According to r2SCAN, Sr4MgAg (P4/mmm) has a basal-plane ρ_e-ph at room temperature of 28.35 μΩ·cm, a phonon-limited resistivity along the c axis at room temperature of 27.77 μΩ·cm, a dimensionless electron–phonon coupling λ_el-ph of 0.323 and an electronic mean free path ℓ at room temperature of 8.168 nm. At the r2SCAN level, BaScCu2Si2 (#164) shows a basal-plane ρ_e-ph at room temperature of 23.37 μΩ·cm, a phonon-limited resistivity along the c axis at room temperature of 66.15 μΩ·cm, a dimensionless electron–phonon coupling λ_el-ph of 0.302 and an electronic mean free path ℓ at room temperature of 10.69 nm. According to r2SCAN, Pd2AgSn2 (P-3m1) has a basal-plane ρ_e-ph at room temperature of 10.28 μΩ·cm, a phonon-limited resistivity along the c axis at room temperature of 10.98 μΩ·cm, a dimensionless electron–phonon coupling λ_el-ph of 0.284 and an electronic mean free path ℓ at room temperature of 14.99 nm. At the r2SCAN level, Ta4SiC2Sb (#187) shows a basal-plane ρ_e-ph at room temperature of 41.95 μΩ·cm, a phonon-limited resistivity along the c axis at room temperature of 31.22 μΩ·cm, a dimensionless electron–phonon coupling λ_el-ph of 0.556 and an electronic mean free path ℓ at room temperature of 4.841 nm. At the r2SCAN level, CaCuGeSi2 (#107) shows a basal-plane ρ_e-ph at room temperature of 15.09 μΩ·cm, a phonon-limited resistivity along the c axis at room temperature of 64.93 μΩ·cm, a dimensionless electron–phonon coupling λ_el-ph of 0.518 and an electronic mean free path ℓ at room temperature of 9.818 nm. According to r2SCAN, LaNiGa3 (#107) has a basal-plane ρ_e-ph at room temperature of 21.53 μΩ·cm, a phonon-limited resistivity along the c axis at room temperature of 26.95 μΩ·cm, a dimensionless electron–phonon coupling λ_el-ph of 0.470 and an electronic mean free path ℓ at room temperature of 6.385 nm. At the r2SCAN level, PtRu (#166) shows a basal-plane ρ_e-ph at room temperature of 14.11 μΩ·cm, a phonon-limited resistivity along the c axis at room temperature of 11.06 μΩ·cm, a dimensionless electron–phonon coupling λ_el-ph of 0.690 and an electronic mean free path ℓ at room temperature of 3.769 nm. At the PBEsol level, BaCu2Al (R-3m) shows a basal-plane ρ_e-ph at room temperature of 13.27 μΩ·cm, a phonon-limited resistivity along the c axis at room temperature of 68.27 μΩ·cm, a dimensionless electron–phonon coupling λ_el-ph of 0.397 and an electronic mean free path ℓ at room temperature of 7.733 nm. According to r2SCAN, cupric oxide (#131) has a basal-plane ρ_e-ph at room temperature of 48.02 μΩ·cm, a phonon-limited resistivity along the c axis at room temperature of 24.02 μΩ·cm, a dimensionless electron–phonon coupling λ_el-ph of 0.466 and an electronic mean free path ℓ at room temperature of 3.494 nm. At the PBEsol level, TaNbCN (R3m) shows a basal-plane ρ_e-ph at room temperature of 16.96 μΩ·cm, a phonon-limited resistivity along the c axis at room temperature of 41.73 μΩ·cm, a dimensionless electron–phonon coupling λ_el-ph of 0.760 and an electronic mean free path ℓ at room temperature of 4.202 nm. At the r2SCAN level, Zr2SnN (#194) shows a basal-plane ρ_e-ph at room temperature of 15.73 μΩ·cm, a phonon-limited resistivity along the c axis at room temperature of 48.17 μΩ·cm, a dimensionless electron–phonon coupling λ_el-ph of 0.530 and an electronic mean free path ℓ at room temperature of 6.323 nm. According to r2SCAN, YMo5 (#123) has a basal-plane ρ_e-ph at room temperature of 12.81 μΩ·cm, a phonon-limited resistivity along the c axis at room temperature of 31.76 μΩ·cm, a dimensionless electron–phonon coupling λ_el-ph of 0.453 and an electronic mean free path ℓ at room temperature of 6.552 nm.